Computed values

Formula; Space group; System; Method; Remark; Result
TiAl3 (titanium trialuminide); I4/mmm, No. 139; substitutional potassium on the titanium site; RPBE on r²SCAN geometries; not checked against measurements; defect formation energy of dissolved K, chemical potentials fixed by bulk K and bulk Ti 5.20 eV
V2AlC (vanadium aluminum carbide); P6_3/mmc, No. 194; substitutional scandium on the aluminum site; PBEsol on r²SCAN geometries; not checked against measurements; defect formation energy of dissolved Sc, chemical potentials fixed by bulk Sc and bulk Al 0.95 eV
Au atom dissolved interstitially in amorphous Si3N4; -; charge q = +3, EF − E_VBM = Eg/2, mean of the per-cell minimum-energy sites; DD-PBE0 on r²SCAN geometries; "not checked against measurements; a learned potential made the glass; charge or spin leaves the guest in some cells; the guest binds to a flaw of the glass in some cells"; formation energy with μ_Au set to the energy of an isolated Au atom 3.31 eV
interstitial La atom in amorphous hydrogenated silicon carbonitride, a-SiCN:H, containing 21 at.% H; -; charge q = +2, EF − E_VBM = Eg/2, mean of the per-cell minimum-energy sites; PBEsol on r²SCAN geometries; "not checked against measurements; the glass is a bond-switching model; the guest binds to a flaw of the glass in some cells; the glass settled further in some cells; charge or spin leaves the guest in some cells"; "formation energy in the La-rich limit (bulk La reference) -1.92 eV; formation energy with μ_La set to the energy of an isolated La atom -6.66 eV"